crystal & symmetry & measured & theory & ΔH_f [eV per atom] \\
\hline
CaAl2Te4 & R-3m & - & optB88-vdW & -0.79 \\
InTaO2 & P63/mmc, no. 194 & - & r²SCAN+rVV10 & -2.08 \\
GeSi7C8 & P63mc, no. 186 & - & HSE06+D3 & -0.26 \\
CoCuGa2Ge & P3m1, no. 156 & - & r²SCAN & -0.08 \\
Pb4PtIr3O14 & R-3m, no. 166 & - & r²SCAN & -1.06 \\
MgRh2Si & Fm-3m, no. 225 & - & r²SCAN+rVV10 & -0.80 \\
CuInSi4P4 & P1, no. 1 & - & r²SCAN & -0.22 \\
PtAlSi & Cmce, no. 64 & - & r²SCAN & -0.72 \\
Zn16Ge16AsN31 & P1, no. 1 & - & r²SCAN & -0.29 \\
Hg2Ta2O7 & Fd-3m & - & r²SCAN & -2.16 \\
WCrNi2P4 & Pmmn, no. 59 & - & r²SCAN & -0.45 \\
CsY6Ni3Si3Cl6 & P-62m, no. 189 & - & r²SCAN+rVV10 & -1.70 \\
tellurium(IV) oxide & P2/c, no. 13 & TeO2 (P41212): formation enthalpy -77.3 kcal/mol (298 K) & r²SCAN+rVV10 & -1.06 \\
ZnPd3O6 & Cmmm, no. 65 & - & r²SCAN & -0.77 \\
HfBe2 & P63/mmc, no. 194 & - & r²SCAN & -0.20 \\
Sc2Ni2Sn & P4/mbm & - & r²SCAN & -0.59 \\
KV5Se8 & C2/m, no. 12 & - & r²SCAN & -1.07 \\
LiBiCl4 & P21/c, no. 14 & - & r²SCAN & -1.46 \\
Fe2Al5 & P63/mmc, no. 194 & Fe2Al5 (Cmcm): formation enthalpy -178 kJ/mol (298 K, reaction of elemental powders, possibly incomplete, DSC reaction synthesis) & r²SCAN & -0.22 \\
Tl2Sr3O4 & P-3m1 & - & r²SCAN+rVV10 & -2.27 \\
Cs2Hf12N15 & C2/m, no. 12 & - & r²SCAN & -1.73 \\
Sr3GeI2 & C2/m, no. 12 & - & r²SCAN+rVV10 & -1.36 \\
Nd3BeAlS7 & P63 & - & r²SCAN & -1.98 \\
ScHf6TiN10 & Cm & - & r²SCAN & -1.88 \\